compound	symmetry	case	theory	remark	magnetization M [μB/atom]
rhombohedral Ir3Co4	No. 160	-	GGA-PBEsol	-	0.95
monoclinic NiAg2CuO4	No. 10	+0.5% (001) biaxial strain	r²SCAN	-	0.33
tetragonal Mn2Fe5Zn	No. 139	-	GGA-PBEsol	doubtful	0.84
tetragonal MnPd2Al	No. 139	in the unit cell of MnPd2Ga	v2-sregTM	-	1.02
trigonal Eu2ZnH6	No. 164	-	LDA+U	-	1.55
hexagonal CeZnIn	No. 194	+2.25% (11-20) biaxial strain	mBEEF	-	0.54
tetragonal V2FeIr9	No. 123	-	HSE	not the ground state	0.37
Ba3NbFe2S9	P-3m1	at 2 GPa	GGA-PBEsol	-	0.43